Computed values

| Compound | System | Theory | Remark | Dopant segregation energy (mid-film reference, negative when segregation is favored) [eV per La] |
|---|---|---|---|---|
| unsupported (001) nanosheet comprising 6 cationic layers of m-Hf$_{0.5}$Zr$_{0.5}$O$_{2}$ (P21/c) | Hf and Zr in alternate planes, 2×1 cell, bare, doped with 1 La for Hf and 1 F for O per 53 Å² cell, dopants in the outermost cation layer at the face with the lower vacuum level before doping | one-shot HSE06 on r2SCAN+rVV10 orbitals and geometries | the same calculation in r2SCAN+rVV10 missed its lab check | -2.349 |
| unsupported 6-cation-layer (111) slab cleaved from ferroelectric o-HfO$_{2}$ (Pca21) | polar axis c, with 1 × (OH⁻ added on the positive face and H⁺ added on the negative face), doped with 1 La for Hf and 1 interstitial H per 45 Å² cell, dopants in the outermost cation layer at the polarization's negative face | LDA on r2SCAN+rVV10 geometries | the same calculation in r2SCAN+rVV10 missed its lab check | -2.211 |
| a free-standing (111) film of 6 cation layers cut from polar orthorhombic (Pca21) ZrO2 | polar axis c, with 1 × (OH⁻ added on the positive face and H⁺ added on the negative face), doped with 1 La for Zr and 1 interstitial H per 46 Å² cell, dopants in the outermost cation layer at the polarization's positive face | r2SCAN on r2SCAN+rVV10 geometries | the same calculation in r2SCAN+rVV10 missed its lab check | -2.396 |